Within PET-OMat-S (machine-learned potential), Ca2InN (001) (space group Cmcm) (5.0 Å slab) is found to have an E_surf of 0.5 J/m².

InGaS2 (100) (space group Pmn21) (7.5 Å slab) was studied in GGA-PBEsol, where its computed E_gap equals 1.4 eV.

Within HSE06 hybrid DFT, a sheet of Mo2WTe6 is found to have an IP of 5.1 eV.

Within GGA-PBEsol, vacancy-ordered double perovskite Cs2PtI6 (111) (6.5 Å slab) is found to have an IP of 5.5 eV.

A neutral Rh-on-Y antisite in B2 YRh (space group Pm-3m) (32-atom cell) was studied in r2SCAN meta-GGA, where its mean outward NN displacement Δr around the defect equals 0.033 Å and its largest displacement of a host atom equals 0.207 Å.

Sr2Ca2SiGe (space group Pmn21) was studied in PET-MAD-S 1.6 (machine-learned potential), where its wavenumber of the lowest-lying optical phonon at the Brillouin zone centre (negative if imaginary) equals 76.13 cm^-1.

The point defect Cd_Al (next to 2 Ir and 6 Rh) in IrRh2Al3 (space group C2/m) (1 out of 12) was studied in DFT-LDA (remark: doubtful), where its electronic density of states near the Fermi level (within about 0.4 eV) equals 0.234 states/eV per atom.

ScAl2N3 (space group Cc) was studied in GGA-PBE, where its electron effective mass equals 0.89 m_0.

The neutral point defect Vac_O (site 6 of 6) in HgZnSeSO8 (space group Pm) (calculated in a cell of 24 atoms) was studied in GGA-PBEsol, where its mean outward NN displacement Δr around the defect equals -0.213 Å and its largest displacement of a host atom equals 0.499 Å.

A free-standing 2D crystal of MoTeSe (space group C2/m) (1 monolayer) was studied in rev-vdW-DF2, where its hole effective mass mh* harmonically averaged over directions equals 0.715 m_0.

A neutral Li interstitial in CaO (space group I4/mmm) (under +3% of biaxial strain in the (001) plane, 32-atom cell, O-rich) was studied in GGA-PBE, where its ΔEf equals 2.6 eV.

Within GGA-PBEsol, ZrTiS4 (010) (space group P21/m) (7.3 Å slab) is found to have an E_surf of 0.7 J/m².

Within GGA-PBE, As substituting for Ge (site 3 of 4) in Si2CGe (space group Cm) (1 in 8) is found to have an electronic density of states near the Fermi level (within about 0.4 eV) of 0.145 states/eV per atom.

The point defect Bi_Se (site 4 of 6) in Cd3HgZnSe5 (space group P1) (1 out of 20) was studied in HSE06+D3(BJ) (remark: doubtful: the run may have ended in a false, metastable or unconverged electronic or spin state), where its computed largest eigenvalue gap in the neighborhood of the Fermi level equals 0.409 eV, its computed HOMO-LUMO gap equals 0.000 eV, its net spin magnetization integrated over the cell equals 0.000 Bohr magnetons and its largest atomic spin magnetic moment equals 0.000 Bohr magnetons.

The (010) surface of AlH3 (space group Pnnm) (7.3 Å film) was studied in GGA-PBEsol (remark: doubtful: the cells may differ in a second way, such as a distortion that only some of them made, so their differences needn't come from the stated change), where its electron affinity χ equals 4.4 eV.

Within GGA-PBEsol, As substituting for O in LiInO2 (space group R-3m) (1 in 14) is found to have a unit cell dimension a of 3.237 Å, a cell length c of 15.41 Å, an avg. dopant–NN distance (6 neighbors) of 2.609 Å and a volumetric strain based on volume per atom of 7.080 %.